We ran HSE06 hybrid DFT on a regular Hf atom (as a self-trapping site) near the interface of La-doped HfO2/SiO2 on Si(001) (3.9 Å into the amorphous HfO2 from interface 2, the first interface of SiO2 with HfO2, at a site bonded to 5 O, Fermi level at the VBM of Si) (remark: one site in one model; not checked against measurements) and found that its formation energy from the neutral site as built (charge 0) is 0.00 eV.

We ran HISS on an ordinary germanium-germanium bond near the boundary between nitridated GeO2 and the Ge(001) surface (0.1 Å into the amorphous GeO2 from interface 2, at a site bonded to 3 Ge + 1 O, Fermi level at the VBM of Ge) (remark: one site in one model; not checked against measurements) and found that its formation energy from the neutral site as built (charge 0) is 0.00 eV and its formation energy from the neutral site as built (charge -2) is 3.28 eV.

When a regular Si-Si bond near the interface of SiO2 on relaxed Si0.75Ge0.25(001) (1.3 Å into the Si0.75Ge0.25 from interface 2, at a site bonded to 2 O + 2 Si, Fermi level at the VBM of Si0.75Ge0.25) is calculated with r2SCAN meta-GGA (remark: one site in one model; not checked against measurements), the formation energy from the neutral site as built (charge 0) is 0.00 eV.

We ran HISS on a regular Si atom (as a self-trapping site) near the interface of SiO2 on Si(110) (4.0 Å into the amorphous SiO2 from interface 2, at a site bonded to 4 O, Fermi level at the VBM of Si) (remark: one site in one model; not checked against measurements) and found that its formation energy from the neutral site as built (charge 0) is 0.00 eV.

When a regular Si atom (as a self-trapping site) near the interface of SiO2 on the polar faces of 4H-SiC (1.4 Å into the amorphous SiO2 from interface 1, the Si face, (0001), of 4H-SiC against SiO2, at a site bonded to 4 O, Fermi level at the VBM of 4H-SiC) is calculated with HSE06 hybrid DFT (remark: one site in one model; not checked against measurements), the formation energy from the neutral site as built (charge 0) is 0.00 eV.

When a regular O atom (as a self-trapping site) near the interface of amorphous Al2O3 on amorphous InGa3Zn2O8 (1.9 Å into the amorphous Al2O3 from interface 2, at a site bonded to 2 Al, Fermi level at the VBM of amorphous InGa3Zn2O8) is calculated with HISS (remark: one site in one model; not checked against measurements), the formation energy from the neutral site as built (charge +2) is -2.65 eV, the formation energy from the neutral site as built (charge +1) is -1.29 eV and the formation energy from the neutral site as built (charge 0) is 0.00 eV.